At the r2SCAN+rVV10 level, an unsupported ultrathin film of rutile-phase SnO₂ (P42/mnm) consisting of 5 cation planes parallel to (100) (bare) (remark: not checked against measurements) shows a bond length averaged over cation layer 1 as counted from each of the two surfaces of 2.045 Å, a bond length averaged over cation layer 2 as counted from each of the two surfaces of 2.060 Å and a bond length averaged over cation layer 3 as counted from each of the two surfaces of 2.061 Å.

At the r2SCAN+rVV10 level, a free-standing (001) slab of antipolar orthorhombic (Pbca) HfO₂ with 6 cation layers (indexed on a 10.0 × 5.2 × 5.0 Å cell, at +1.5% biaxial strain, bare) (remark: not checked against measurements) shows a bond length averaged over cation layer 1 as counted from each of the two surfaces of 2.055 Å, a bond length averaged over cation layer 2 as counted from each of the two surfaces of 2.143 Å and a bond length averaged over cation layer 3 as counted from each of the two surfaces of 2.146 Å.

According to r2SCAN+rVV10, a substrate-free ZrO₂ film 4 cation layers thick, cut parallel to the (110) plane of the non-polar Pbcn crystal (indexed on a 5.0 × 5.6 × 5.2 Å cell, with 2 H2O taken up on each face per 39 Å² cell) (remark: not checked against measurements; the Pbcn crystal isn't quite a minimum; it may have no barrier to the lower form; only metastable) has a bond length averaged over cation layer 1 as counted from each of the two surfaces of 2.117 Å and a bond length averaged over cation layer 2 as counted from each of the two surfaces of 2.132 Å.

According to r2SCAN+rVV10, a free-standing (100) film of 6 cation layers cut from monoclinic (P21/c) Hf0.5Zr0.5O2 (Hf and Zr in alternate planes, with 2 H2O taken up on each face per 27 Å² cell) (remark: not checked against measurements) has a bond length averaged over cation layer 1 as counted from each of the two surfaces of 2.138 Å, a bond length averaged over cation layer 2 as counted from each of the two surfaces of 2.133 Å and a bond length averaged over cation layer 3 as counted from each of the two surfaces of 2.134 Å.

According to r2SCAN+rVV10, a substrate-free alpha-Al₂O₃ film (R-3c corundum) with (0001) orientation and 8 layers of cations (indexed on a 4.8 × 4.8 × 13.0 Å cell, with 1 NH3 taken up on each face per 20 Å² cell) (remark: not checked against measurements) has a bond length averaged over cation layer 1 as counted from each of the two surfaces of 1.817 Å, a bond length averaged over cation layer 2 as counted from each of the two surfaces of 1.903 Å, a bond length averaged over cation layer 3 as counted from each of the two surfaces of 1.901 Å and a bond length averaged over cation layer 4 as counted from each of the two surfaces of 1.898 Å.

At the r2SCAN+rVV10 level, a freestanding (110)-oriented film of TiO₂ in the α-PbO₂ structure (Pbcn, 2 cation layers thick) (indexed on a 4.5 × 5.5 × 4.9 Å cell, bare) (remark: not checked against measurements) shows a bond length averaged over cation layer 1 as counted from each of the two surfaces of 1.899 Å.

At the r2SCAN+rVV10 level, a free-standing β-Ga₂O₃ (010) slab (C2/m phase) with 9 cation layers (indexed on a 12.2 × 3.0 × 5.8 Å cell, bare) (remark: not checked against measurements) shows a bond length averaged over cation layer 1 as counted from each of the two surfaces of 1.851 Å, a bond length averaged over cation layer 2 as counted from each of the two surfaces of 1.897 Å, a bond length averaged over cation layer 3 as counted from each of the two surfaces of 1.930 Å, a bond length averaged over cation layer 4 as counted from each of the two surfaces of 1.931 Å and a bond length averaged over cation layer 5 as counted from each of the two surfaces of 1.930 Å.

At the r2SCAN+rVV10 level, an unsupported ultrathin film of rutile-phase GeO₂ (P42/mnm) consisting of 4 cation planes parallel to (110) (bare) (remark: not checked against measurements) shows a bond length averaged over cation layer 1 as counted from each of the two surfaces of 1.872 Å and a bond length averaged over cation layer 2 as counted from each of the two surfaces of 1.888 Å.